First-principles data

| crystal | symmetry | theory | volume per atom [Å3/atom] |
|---|---|---|---|
| Ta8Co | I4/mmm | DFT-PBEsol | 16.8 |